Simulation summary

Task: estimate the r2SCAN result for SrNbIr2Al (space group I-4m2).
Answer: nearest-neighbour bond length d(Ir–Al) 2.58 Å, nearest-neighbour bond length d(Nb–Ir) 2.58 Å and nearest-neighbour bond length d(Sr–Ir) 3.28 Å

Q: What does r2SCAN give for Rb3BiCd2O6 (space group #12)?
A: The enthalpy of formation is -1.4 eV per atom.

Task: estimate the r2SCAN+U shifted to the HSE06 gap result for MnTiO3 (space group P-1).
Answer: E_onset (direct absorption, α = 1/μm) 3.14 eV, calculated absorption onset relative to the band gap 0.09 eV, E_onset (direct absorption, α = 10/μm) 3.46 eV, direct contribution to the absorption coefficient at 589 nm 0.00 per μm and ideal PCE at 0.5 μm absorber thickness (direct transitions only) 3.1 %

Q: What does r2SCAN+rVV10 give for C16H28Cl2F6P2Pd (space group #2)?
A: The mean Bader basin volume V_Bader of Pd is 21.1 Å³, the mean Bader basin volume V_Bader of C is 9.1 Å³, the mean Bader basin volume V_Bader of P is 10.1 Å³, the mean Bader basin volume V_Bader of H is 6.7 Å³, the mean Bader basin volume V_Bader of Cl is 29.8 Å³ and the mean Bader basin volume V_Bader of F is 15.5 Å³.